Computed values

| formula | space group | case | method | substitutional energy [eV] |
|---|---|---|---|---|
| TaMo2 | I4/mmm | iron dopant on a molybdenum site, 1-in-18 replacement | PET-OMat-S (machine-learned potential) | 0.8 |